* monoclinic In₂Mg₉O₁₂ (C2/m): r²SCAN mass density 4.50 g/cm^3, decomposition energy (negative if stable) 41 meV/atom, energy of cohesion 5.05 eV/atom
* rhombohedral LaKS₂ (R3̄m): r2SCAN+rVV10 mass density 3.51 g/cm^3, decomposition energy (negative if stable) -108 meV/atom, energy of cohesion 5.02 eV/atom